According to HSE06, interstitial H in a stack of amorphous Ta2O5 between TiN(001) electrodes (1.1 Å from the electrode's outer plane at interface 1, 8.6×10¹³ per cm²) (remark: one site in one model) has a defect-to-electrode electron transfer (Bader charge analysis) of 0.34 and a Bader charge on H of 0.42 e.

At the LAK level, an oxygen vacancy in a stack of a-HfO₂ between two TiN(001) electrodes (2.0 Å from the outermost atomic plane of the electrode at interface 1, coordinated by 2 Hf and 1 Ti, 8.6×10¹³ cm⁻²) (remark: one site in one model) shows a defect-to-electrode electron transfer (Bader charge analysis) of 0.59.

According to PBEsol, interstitial O in a stack of amorphous Al2O3 between W(110) electrodes (1.5 Å from the electrode's outer plane at interface 2, 8.8×10¹³ per cm²) (remark: one site in one model) has a defect-to-electrode electron transfer (Bader charge analysis) of -1.06 and a Bader charge on O of -1.32 e.

At the LAK level, O_i in a supercell of amorphous Al₂O₃ between TiN(001) electrode slabs (2.0 angstrom from the electrode's outer atomic plane at interface no. 2, 8.6×10¹³ per square centimetre) (remark: one site in one model) shows a defect-to-electrode electron transfer (Bader charge analysis) of -1.26 and a Bader charge on O of -1.52 e.

According to PBEsol, F on O's site in a stack of orthorhombic Hf0.5Zr0.5O2 between W(001) electrodes with 6.0 more O per nm² (2.4 Å from the outermost atomic plane of the electrode at interface 1, coordinated by 1 W and 2 Zr, 7.5×10¹³ cm⁻²) (remark: one site in one model) has a defect-to-electrode electron transfer (Bader charge analysis) of 0.45 and a Bader charge on F of -0.77 e.

According to HSE06, O_i in a supercell of amorphous HfO₂ between TaN(001) electrode slabs (1.9 angstrom from the electrode's outer atomic plane at interface no. 2, 8.0×10¹³ per square centimetre) (remark: one site in one model) has a defect-to-electrode electron transfer (Bader charge analysis) of -1.13 and a Bader charge on O of -1.35 e.

At the HSE06 level, interstitial O in a stack of monoclinic HfO2(010) between Mo(110) electrodes with 5.6 more O per nm² (m-HfO₂, interface 1, distance to outer electrode plane 3.8 Å, defect density 9.4×10¹³/cm²) (remark: one site in one model; the defect moves or rebonds away from this site) shows a defect-to-electrode electron transfer (Bader charge analysis) of -1.00, a shortest bond length of the O atom, to Hf of 2.08 Å and a Bader charge on O of -1.37 e.

According to HSE06, interstitial B in a stack of orthorhombic Hf0.5Zr0.5O2 between TiN(111) electrodes with 5.6 more O per nm² (1.6 angstrom from the electrode's outer atomic plane at interface no. 1, 6.3×10¹³ per square centimetre) (remark: one site in one model; the defect moves or rebonds away from this site; run without spin) has a defect-to-electrode electron transfer (Bader charge analysis) of -0.20 and a Bader charge on B of -1.00 e.

At the HSE06 level, an oxygen vacancy in a stack of a-Al₂O₃ between two TaN(001) electrodes (1.9 Å from the outermost atomic plane of the electrode at interface 1, coordinated by 2 Al and 1 Ta, 8.0×10¹³ cm⁻²) (remark: one site in one model; unstable Bader basins) shows a defect-to-electrode electron transfer (Bader charge analysis) of 0.73.

According to r²SCAN, N_O in an amorphous-SiO₂ stack between TiN(001) electrodes carrying 1.7×10¹⁴ additional O per cm² (9.7 angstrom from the electrode's outer atomic plane at interface no. 1, inside non-crystalline SiO₂, bonding partners 2 Si, 8.6×10¹³ per square centimetre) (remark: one site in one model; a level is partly filled, so the charge isn't a whole one) has a defect-to-electrode electron transfer (Bader charge analysis) of -0.36 and a Bader charge on N of -2.16 e.

According to HSE06, F on O's site in a stack of amorphous SiO2 between TaN(001) electrodes with 4.0 more O per nm² (2.5 Å from the electrode's outer plane at interface 1, at a site bonded to 1 Si + 1 Ta, 8.0×10¹³ per cm²) (remark: one site in one model) has a defect-to-electrode electron transfer (Bader charge analysis) of 0.52 and a Bader charge on F of -0.88 e.

According to HSE06, interstitial nitrogen in a monoclinic ZrO₂(010) stack between TiN(001) electrodes (2.0 angstrom from the electrode's outer atomic plane at interface no. 1, 9.2×10¹³ per square centimetre) (remark: one site in one model; the defect moves or rebonds away from this site) has a defect-to-electrode electron transfer (Bader charge analysis) of -1.16 and a Bader charge on N of -1.69 e.

According to r²SCAN, H doping on the O site in an amorphous Al₂O₃ capacitor stack with Mo(110) electrodes on both sides (0.9 Å from the outermost atomic plane of the electrode at interface 1, coordinated by 1 Al and 3 Mo, 8.9×10¹³ cm⁻²) (remark: one site in one model; the defect moves or rebonds away from this site) has a defect-to-electrode electron transfer (Bader charge analysis) of 0.46, a shortest bond length of the H atom, to Mo of 1.87 Å and a Bader charge on H of -0.53 e.

According to HSE06, H on O's site in a stack of amorphous HfO2 and amorphous SiO2 between TiN(001) electrodes with 1.7 more O per nm² (2.1 Å from the electrode's outer plane at interface 1 (with the amorphous HfO₂), at a site bonded to 2 Hf + 1 Ti, 8.6×10¹³ per cm²) (remark: one site in one model) has a defect-to-electrode electron transfer (Bader charge analysis) of 0.48 and a Bader charge on H of -0.65 e.

At the PBEsol level, an interstitial O atom in a stack of amorphous SiO₂ between two W(110) electrodes, with 1.8 excess O atoms per nm² (1.2 angstrom from the electrode's outer atomic plane at interface no. 1, 8.8×10¹³ per square centimetre) (remark: one site in one model) shows a defect-to-electrode electron transfer (Bader charge analysis) of -1.03 and a Bader charge on O of -1.11 e.

At the r²SCAN level, F doping on the O site in an amorphous HfO₂ capacitor stack with Pt(111) electrodes on both sides (9.0 angstrom from the electrode's outer atomic plane at interface no. 1, inside non-crystalline HfO₂, bonding partners 4 Hf, 9.9×10¹³ per square centimetre) (remark: one site in one model) shows a defect-to-electrode electron transfer (Bader charge analysis) of 0.44, a Bader charge on F of -0.82 e and a shortest bond length of the F atom, to Hf of 2.23 Å.

According to HSE06, oxygen vacancy in Ru(0001)/amorphous Al₂O₃/Ru(0001) capacitor stack (7.1 angstrom from the electrode's outer atomic plane at interface no. 1, inside non-crystalline Al₂O₃, bonding partners 3 Al, 10.5×10¹³ per square centimetre) (remark: one site in one model; run without spin) has a defect-to-electrode electron transfer (Bader charge analysis) of 1.14 and a minimum Al–Al separation across the vacancy of 3.35 Å.

At the r²SCAN level, interstitial-type O defect in an electrode/dielectric/electrode stack of Pt(111) and amorphous ZrO₂ (1.1 angstrom from the electrode's outer atomic plane at interface no. 1, 9.9×10¹³ per square centimetre) (remark: one site in one model) shows a defect-to-electrode electron transfer (Bader charge analysis) of -0.97, a shortest bond length of the O atom, to Pt of 2.09 Å and a Bader charge on O of -1.01 e.

According to HSE06, interstitial O in a stack of amorphous HfO2 between W(110) electrodes with 6.2 more O per nm² (1.4 Å from the electrode's outer plane at interface 2, 8.8×10¹³ per cm²) (remark: one site in one model) has a defect-to-electrode electron transfer (Bader charge analysis) of -1.03 and a Bader charge on O of -1.30 e.